First-principles data

[DFT (r2SCAN)] TiMo4 in C2/m, no. 12: average DOS within approximately ±0.2 eV of the Fermi level = 0.590 states/eV per atom
[DFT-LDA] InGa2 in I4/mmm, no. 139, under uniaxial strain of +3% in the [100] direction (remark: doubtful: the k-mesh, or the interpolation on it, may be too coarse): average DOS within approximately ±0.2 eV of the Fermi level = 0.396 states/eV per atom, mean Fermi velocity ⟨v_F⟩ = 11.70 10⁵ m/s
[DFT (r2SCAN)] La2InTe in R-3m, no. 166: average DOS within approximately ±0.2 eV of the Fermi level = 0.510 states/eV per atom, mean Fermi velocity ⟨v_F⟩ = 4.463 10⁵ m/s, total energy with respect to the Cmcm structure = 86.34 meV per atom
[rMS-RPBEl] Fe3MnSi4 in R3, no. 146: average DOS within approximately ±0.2 eV of the Fermi level = 0.736 states/eV per atom, spin polarization near the Fermi level = -1.13 %, highest spin moment of any atom = 2.009 μB